Calculated properties

According to optPBE-vdW, triclinic Pd4CdGa [P1] (remark: doubtful: it includes the strain energy of another functional's geometry) has a ΔE_mix vs. C2/m Pd2Cd and C2/m Pd2Ga of 5.064 meV/atom.